Simulation summary

| formula | system | functional | remark | result |
|---|---|---|---|---|
| OH-terminated amorphous SiO2 (4.1 OH/nm²) | reaction O-SiH(NMe2)2* + H2O → O-SiH(NMe2)(OH)* + HNMe2 (co-reactant's ligand exchange; following O-H* + SiH(NMe2)3 → O-SiH(NMe2)2* + HNMe2; the grafted Si is bonded to one O of the surface), 1.45 nm² cell | ωB97M-V//r²SCAN+rVV10 | not checked against measurements; one patch of a glass that a learned potential made | adsorption energy before reaction (negative if bound) -0.47 eV; reaction energy (from the separated reactants to the separated products) -0.26 eV |
| Si(111):H (1 H per top Si) | etch step (*Si)GeHF2 + HCl(g) → *SiH + GeHClF2(g) (HCl breaking the last Ge-Si back bond), 1.15 nm² cell | HSE06-D3(BJ)//r²SCAN+rVV10 with a ωB97M-V cluster correction | not checked against measurements | adsorption energy before reaction (negative if bound) -0.26 eV; reaction energy (from the separated reactants to the separated products) -0.11 eV; reaction energy (from the separated reactants to the adsorbed products, before desorption) -0.35 eV; desorption energy of the gaseous product 0.24 eV |